spin-polarised G₀W₀@HSE06 (with r²SCAN+U's spin-orbit coupling added) gives Ni1 O3 Te1 (Pnma, orthorhombic) a splitting between majority- and minority-spin CBMs (HSE06-based G0W0, SOC included) of 0.00 eV, a HSE06+G0W0 band gap with spin-orbit coupling of 4.79 eV and an offset of the lowest unoccupied d level above the conduction band edge from HSE06-based G₀W₀ including spin-orbit coupling of 0.00 eV.
r²SCAN+DMFT at 600 K with a fixed double counting predicts that O13 Sr5 Ti5 (P4/m, tetragonal) (double counting: fixed, bands: r2scan, kelvin: 600) has a share of the density of states projected onto magnetic ions at the poorer gap edge in dynamical mean-field theory (0 if there is no gap or a wide band sets it) of 0.00 %.
HSE06 gives Ga2 Mg1 S4 (I-4, tetragonal) a calculated bandgap energy of 3.97 eV.
HSE06 gives SrLa2Sc2O7 (I4/mmm) a net spin moment of 0.00 μB per atom.
r²SCAN gives Li3Fe3OF7 (Cc) a formation energy per atom of -2.50 eV/atom.
r²SCAN+rVV10 predicts that In1 Sc1 Te3 (Cmc21, orthorhombic) has a D_calc of 5.46 g cm⁻³, a decomposition energy (negative if stable) of 18 meV atom⁻¹ and an atomisation energy per atom of 3.79 eV/atom.
r²SCAN predicts that Na1 O4 Sc1 Ti1 (P21, monoclinic) (nonmagnetic calculation) has a D_calc of 3.86 g cm⁻³ and an atomisation energy per atom of 6.26 eV/atom.
r²SCAN predicts that the (012) surface of La2Ir5B4 (Fmmm) has a work function Φ of 3.60 eV.
r²SCAN predicts that Sc6S5 (C2/m) has a D_calc of 3.48 g cm⁻³, a decomposition energy (negative if stable) of 4 meV atom⁻¹, an atomisation energy per atom of 5.47 eV/atom and a N(E_F) of 0.44 per eV per atom.
r²SCAN predicts that Ga9 Pt2 Y3 (Immm, orthorhombic) has a calculated bandgap energy of 0.00 eV.
HSE06 predicts that C2 F5 La1 Mg3 N4 (Cm, monoclinic) has a formation energy per atom of -2.11 eV/atom.
r²SCAN predicts that S1 Se1 Y2 (R3m, rhombohedral) has a K_0 of 89 GPa.
HSE06 gives NaSrAs (P-62m) an elastic modulus (E) of 68.1 GPa, a G-modulus of 29 GPa, a K_0 of 37 GPa and a universal elastic anisotropy index A^U of 0.040.
r²SCAN predicts that F6 Hf1 Sn1 (Fm-3m, cubic) has a K_0 of 55 GPa.
r²SCAN gives Cl1 K3 O1 (Pnma, orthorhombic) a net spin moment of 0.00 μB per atom.
r²SCAN predicts that Be2 Ge1 P4 Sn1(123) (I-4, tetragonal) (remark: may be polar) has a surface formation energy of 1.12 J m-2.